DFT results

Cu2AsTe4 in P-42m by r²SCAN+rVV10 → formation energy 0.04 eV per atom